DFT results

According to GGA-PBEsol, monoclinic ordered SnS0.5Te0.5 (C2/m) (constrained to the Ge2STe lattice) has an average nearest-neighbor distance ⟨dNN⟩ of 2.781 Å and a mean bond length between the Sn site and its 6 nearest neighbours of 2.841 Å.